Simulation summary

## O6Sc2Sr3 (I4/mmm), +1.2% (001) biaxial strain
r²SCAN results
strain normal to the (001) plane: -0.784 %

## BiInO2Sc (I4mm), -2.4% (001) biaxial strain
r²SCAN results
strain normal to the (001) plane: 1.401 %

## Ba2N4TiZr (P4mm), +2.4% (001) biaxial strain
HSE06 results
strain normal to the (001) plane: -2.409 %

## Ge6PbSi (I-4), +3% (001) biaxial strain
r²SCAN results
strain normal to the (001) plane: -2.321 %

## Sr2Ir2AlSi (P4mm), -4.5% biaxial strain in the (001) plane
r²SCAN results
strain normal to the (001) plane: 11.28 %

## GaHfIr2 (I4/mmm), -2.4% (001) biaxial strain
r²SCAN results
strain normal to the (001) plane: 2.654 %

## MgO4Se (I-4), -1.5% (001) biaxial strain
r²SCAN results
strain normal to the (001) plane: 1.677 %

## scheelite LaNbO4, +1.6% (001) biaxial strain
r²SCAN results
strain normal to the (001) plane: -1.355 %

## chalcopyrite BeGeN2, +0.8% (001) biaxial strain
r²SCAN results
strain normal to the (001) plane: -0.631 %

## Co2NbSi2Ta (P-4m2), +1.5% (001) biaxial strain
r²SCAN results
strain normal to the (001) plane: -1.008 %

## β-BeO, -1.2% (001) biaxial strain
r²SCAN results
strain normal to the (001) plane: 0.594 %

## AlN2Sc (P4/mmm), +2.4% (001) biaxial strain
HSE06 results
strain normal to the (001) plane: -1.545 %

## LaAgSi (I41md), +2.4% biaxial strain in the (001) plane
r²SCAN results
strain normal to the (001) plane: -2.071 %

## P3Y2Zr (I4/mmm), -0.5% (001) biaxial strain
r²SCAN results
strain normal to the (001) plane: 0.126 %

## D022 Ni3V, +1.5% (001) biaxial strain
r²SCAN results
strain normal to the (001) plane: -1.610 %

## Fe2NiPt5 (I4/mmm), -3.6% (001) biaxial strain
r²SCAN results
strain normal to the (001) plane: 4.177 %

## ScPdCuGe2 (I-4m2), -1.2% biaxial strain in the (001) plane
r²SCAN results
strain normal to the (001) plane: 1.172 %

## BeGe2MgP4 (I-4), -2.4% (001) biaxial strain
r²SCAN results
strain normal to the (001) plane: 2.121 %

## CaSbSn2 (P4/mmm), -1.5% (001) biaxial strain
r²SCAN results
strain normal to the (001) plane: 1.530 %

## scheelite-type BaMoO4, +1.5% (001) biaxial strain
r²SCAN results
strain normal to the (001) plane: -1.523 %

## BeS (P4_2/mnm), +3% (001) biaxial strain
r²SCAN results
strain normal to the (001) plane: -1.386 %

## SnTaNbO6 (Cm), +0.5% biaxial strain in the (001) plane
HSE06 results
strain normal to the (001) plane: -0.923 %

## AgCuGeTe4Zn (I-4), -0.75% (001) biaxial strain
r²SCAN results
strain normal to the (001) plane: 0.914 %

## anatase-type NOTa, -3% (001) biaxial strain
r²SCAN results
strain normal to the (001) plane: 4.605 %

## ClILi2 (I-42d), -3% (001) biaxial strain
r²SCAN results
strain normal to the (001) plane: 3.704 %

## D1a MoNi4, -3% (001) biaxial strain
r²SCAN results
strain normal to the (001) plane: 3.818 %

## NbO6Pb2Ti (P4/mmm), +1% (001) biaxial strain
r²SCAN results
strain normal to the (001) plane: -0.704 %

## Ag4Au2NbS8Ta (P-4m2), -3% (001) biaxial strain
HSE06 results
strain normal to the (001) plane: 1.018 %

## PdSb3Zr2 (P-4m2), -1.5% (001) biaxial strain
r²SCAN results
strain normal to the (001) plane: 1.370 %

## GeO4Ti (I-4m2), +1.2% (001) biaxial strain
PBEsol results
strain normal to the (001) plane: -1.330 %

## Pd5Ti3 (P4/mmm), -1.5% (001) biaxial strain
r²SCAN results
strain normal to the (001) plane: 1.696 %

## C3Ge2Si5 (I-4m2), -1.6% (001) biaxial strain
PBEsol results
strain normal to the (001) plane: 1.312 %